DFT results

| Formula | Symmetry | Case | Functional | Result |
|---|---|---|---|---|
| tetragonal ReRh$_{5}$Ni$_{2}$ | No. 139 | at 8 GPa | r²SCAN | density of electronic states g(E) within roughly 0.2 eV on either side of the Fermi level 1.002 states/eV per atom; spin polarization near the Fermi level -21.39 %; maximum site-projected spin moment 0.648 μB |
| tetragonal ordered ScBiTe$_{0.5}$Se$_{0.5}$ | No. 99 | -1% biaxial strain in the (100) plane | r2SCAN+rVV10 | average volume per atom 25.6 A^3/atom |
| orthorhombic PtZn$_{7}$Ni | No. 42 | - | GGA-PBEsol | bulk modulus B 127 GPa |
| Lu3CP | Cmcm | on the lattice of Sc3CP | r²SCAN | average nearest-neighbor distance 2.377 Å; average Lu-site bond length (2 nearest neighbors) 2.320 Å |
| cubic MoCu$_{3}$S$_{4}$ | No. 215 | - | GGA-PBEsol | density of electronic states g(E) within roughly 0.4 eV on either side of the Fermi level 0.773 states/eV per atom; spin polarization near the Fermi level 11.54 %; maximum site-projected spin moment 0.230 μB |
| C20H13Br2Sb | P-1 | - | CAM-B3LYP | computed bandgap 6.56 eV |
| cubic Fe$_{3}$CuO | No. 221 | - | PBEsol+SOC | magnetic moment 1.36 μ_B/atom |
| La4SnSe3 | I4/mmm | -0.75% uniaxial strain along [110] | AM05 | density of electronic states g(E) within roughly 0.2 eV on either side of the Fermi level 0.449 states/eV per atom |